Calculated properties

compound, symmetry, system, measured, method, result
Ca₉Sb₂Te₆, R3̄, -, -, r2SCAN+rVV10, crystallographic density D_x 3.90 g/cm^3; atomization energy per atom 4.02 eV per atom
AgHfF₇, P2₁, -, -, r2SCAN+rVV10, crystallographic density D_x 6.02 g/cm^3; energy relative to competing phases 67 meV per atom; atomization energy per atom 4.53 eV per atom
CsNdSe2, P63/mmc, -, -, r2SCAN+rVV10, crystallographic density D_x 5.30 g/cm^3; energy relative to competing phases -120 meV per atom
Ca₂LaV₂O₇, Cmc2₁, -, -, DFT (r2SCAN), crystallographic density D_x 4.98 g/cm^3; energy relative to competing phases 9 meV per atom; atomization energy per atom 6.28 eV per atom; density of states at the Fermi level 0.14 per eV per atom
Ca2PbF6, P-6, -, -, r2SCAN+rVV10, crystallographic density D_x 5.72 g/cm^3; energy relative to competing phases 28 meV per atom; atomization energy per atom 5.12 eV per atom
Ba₂IrTaO₆, Fm3̄m, -, -, DFT (r2SCAN), crystallographic density D_x 9.24 g/cm^3; atomization energy per atom 6.29 eV per atom
Ti4PtAuC3, P21/m, -, -, DFT (r2SCAN), crystallographic density D_x 9.21 g/cm^3; energy relative to competing phases 51 meV per atom; atomization energy per atom 6.49 eV per atom; density of states at the Fermi level 0.32 per eV per atom
NaCu3Ru4O12, Im-3, -, -, DFT (r2SCAN), crystallographic density D_x 6.69 g/cm^3; energy relative to competing phases -6 meV per atom; atomization energy per atom 4.73 eV per atom; density of states at the Fermi level 0.25 per eV per atom
TaMo₇Ge₄Si₁₂, P4/mmm, -, -, DFT (r2SCAN), crystallographic density D_x 7.37 g/cm^3; energy relative to competing phases 38 meV per atom; atomization energy per atom 5.32 eV per atom; density of states at the Fermi level 0.11 per eV per atom
monoclinic TaTe₂, C2/m, -, density 9.4 g/cm³, rev-vdW-DF2, crystallographic density D_x 9.16 g/cm^3; energy relative to competing phases -41 meV per atom; density of states at the Fermi level 0.36 per eV per atom
Cu₈NiIn₇Te₁₆, P4̄, -, -, DFT (r2SCAN), crystallographic density D_x 6.00 g/cm^3; energy relative to competing phases 17 meV per atom; atomization energy per atom 3.10 eV per atom; density of states at the Fermi level 0.18 per eV per atom
Na₃TlF₆, P2₁/c, -, -, r2SCAN+rVV10, crystallographic density D_x 4.75 g/cm^3; energy relative to competing phases 17 meV per atom; atomization energy per atom 3.74 eV per atom
Pb₃₅Bi₂Ti₁₁O₇₂, Pm, -, -, r2SCAN+rVV10, crystallographic density D_x 8.43 g/cm^3; atomization energy per atom 4.81 eV per atom
Cs₂K₂MgIn₂As₄, Pbcm, -, -, r2SCAN+rVV10, crystallographic density D_x 4.13 g/cm^3; energy relative to competing phases 6 meV per atom; atomization energy per atom 2.74 eV per atom
monoclinic LaTaO₄, -, -, -, DFT (r2SCAN), crystallographic density D_x 7.78 g/cm^3; energy relative to competing phases -54 meV per atom; atomization energy per atom 7.40 eV per atom
Ni₃₇B₃₆, C2, -, -, DFT (r2SCAN), crystallographic density D_x 7.25 g/cm^3; atomization energy per atom 5.59 eV per atom; density of states at the Fermi level 0.307 per eV per atom
CsYSc₄Zr₂N₈, R3̄m, -, -, DFT (r2SCAN), crystallographic density D_x 5.41 g/cm^3; energy relative to competing phases 51 meV per atom; atomization energy per atom 6.25 eV per atom
Ta₃Ir₁₂As₂, C222, -, -, DFT (r2SCAN), crystallographic density D_x 19.31 g/cm^3; energy relative to competing phases 107 meV per atom; atomization energy per atom 7.29 eV per atom; density of states at the Fermi level 0.43 per eV per atom
CoIrPd₈, Cmmm, -, -, DFT (r2SCAN), crystallographic density D_x 12.60 g/cm^3; energy relative to competing phases 49 meV per atom; atomization energy per atom 4.43 eV per atom; density of states at the Fermi level 1.06 per eV per atom
PbSnNb₂S₄, P3m1, nonmagnetic calculation, -, r2SCAN+rVV10, crystallographic density D_x 6.22 g/cm^3; atomization energy per atom 5.04 eV per atom; density of states at the Fermi level 0.475 per eV per atom
Mg₂Sn₃Se₆S₂, P2₁3, -, -, r2SCAN+rVV10, crystallographic density D_x 4.81 g/cm^3; energy relative to competing phases 80 meV per atom; atomization energy per atom 3.55 eV per atom
Pt2Ag2Hg, I4/mmm, no spin, -, DFT (r2SCAN), crystallographic density D_x 15.84 g/cm^3; atomization energy per atom 3.52 eV per atom; density of states at the Fermi level 0.32 per eV per atom
Sc6WO12, R-3, -, -, r2SCAN+rVV10, crystallographic density D_x 5.02 g/cm^3; energy relative to competing phases -15 meV per atom; atomization energy per atom 7.19 eV per atom
CuBe2GaTe4, I-42m, -, -, r2SCAN+rVV10, crystallographic density D_x 5.58 g/cm^3; energy relative to competing phases 18 meV per atom; atomization energy per atom 3.49 eV per atom